Simulation summary

When an F atom (bonded to C; F-C 1.32 Å; one of 2 alike) of intact adsorbed hexafluoroacetylacetone (enol) on pristine (001) facet of m-HfO2 (coverage 0.95 per nm²) is calculated with HSE06 ΔSCF on r2SCAN+rVV10 geometries (remark: not checked against measurements; the surface is metastable, as it has a lower form; at best metastable, as a reacted form is lower; a bond of the surface opens), the ΔE_B(F 1s) vs. F bonded to C in gas-phase Hhfac, mean of 3 alike atoms is -0.26 eV.
We ran r2SCAN ΔSCF on r2SCAN+rVV10 geometries on an F atom (bonded to Mo, and to Ga of the surface; one of 3 alike) of intact adsorbed MoF6 on bare β-Ga2O3 (010) surface (coverage 0.73 per nm²) (remark: not checked against measurements; the surface is metastable, as it has a lower form; partly dissociated, with a bond stretched by over 18%; at best metastable, as a reacted form is lower; a bond of the surface opens) and found that its F 1s core-level shift (CLS) from the line of F bound to Mo in gas-phase MoF6 is -2.11 eV, its F 1s BE shift, initial-state part (reference: F bonded to Mo in gas-phase MoF6) is -1.25 eV and its final-state contribution to the F 1s core-level shift relative to F bonded to Mo in gas-phase MoF6 is -0.86 eV.
We ran HSE06 ΔSCF on r2SCAN+rVV10 geometries on an F atom (in F5W; bonded to W) of the adsorbed product of the step O-H* + WF6 → O-WF5* + HF on hydroxylated wurtzite ZnO(10-10) with 3.0 terminal OH, 3.0 bridging OH and 3.0 H2O per nm² (coverage 0.75 per nm²) (remark: not checked against measurements; the product may have lower forms; less sure, as electrons probably drifted into a level that the hole pulls down) and found that its F 1s core-level shift (CLS) from the line of F bound to W in gas-phase WF6 is -3.54 eV.
When an F atom (bonded to C, and to Mg of the surface; F-C 1.44 Å, F-surface Mg 2.22 Å; one of 2 alike) of intact adsorbed hexafluorobutadiene on pristine MgO(100) (coverage 0.71 per nm²) is calculated with HSE06 ΔSCF on r2SCAN+rVV10 geometries (remark: not checked against measurements; at best metastable, as a reacted form is lower), the F 1s core-level shift vs. gas-phase C4F6 (F bonded to C, F–C bond length 1.31 Å) is -3.80 eV.
When an F atom (bonded to C, and to Ru of the surface) of intact adsorbed CH2F2 on Ru(0001) surface with a 1/4 ML p(2×2) oxygen adlayer in hcp hollow sites (coverage 0.99 per nm²) is calculated with RPBE ΔSCF on r2SCAN+rVV10 geometries (remark: not checked against measurements), the F 1s binding energy shift relative to F bonded to C in gas-phase CH2F2 (work function of the adsorbate-free surface added) is -1.83 eV.
We ran r2SCAN ΔSCF on r2SCAN+rVV10 geometries on an F atom (bonded to Xe, and to Zr of the surface) of intact adsorbed XeF2 on pristine (-111) facet of m-ZrO2 (coverage 0.75 per nm²) (remark: not checked against measurements; at best metastable, as a reacted form is lower; less sure, as electrons probably drifted into a level that the hole pulls down) and found that its F 1s core-level shift (CLS) from the line of F bound to Xe in gas-phase XeF2 is -0.96 eV and its final-state contribution to the F 1s core-level shift relative to F bonded to Xe in gas-phase XeF2 is -1.89 eV.
We ran r2SCAN ΔSCF on the Zr(In)–F(i) complex in cubic indium oxide (charge 0, on the In site with 6 O at 2.13 to 2.23 Å, atom: F with 1 Zr at 2.12 Å, 3 In at 2.21 to 2.73 Å and 6 O at 2.36 to 2.68 Å, part of the defect) (remark: such values missed their lab check, which had only other elements) and found that its F 1s core-level binding energy shift relative to substitutional F on the O site in charge state +1 is -1.26 eV, its initial-state F 1s binding-energy shift with respect to the F_O defect with charge +1 is -1.46 eV and its final-state contribution to the F 1s core-level shift relative to F on the O site in charge state +1 is 0.20 eV.
We ran r2SCAN ΔSCF on the Sn(Ge)–F(i) complex in alpha-germanium (at the measured lattice, charge +1, atom: F with 1 Ge at 1.88 Å and 1 Sn at 2.08 Å, part of the defect) (remark: such values missed their lab check, which had only other elements; one k-point can split like atoms by about 0.3 eV) and found that its F 1s core-level binding energy shift relative to interstitial F in charge state -1 is 3.63 eV, its initial-state contribution to the F 1s core-level shift relative to interstitial F in charge state -1 is 3.19 eV and its F 1s XPS shift due to final-state effects (referenced to interstitial fluorine in the -1 charge state) is 0.44 eV.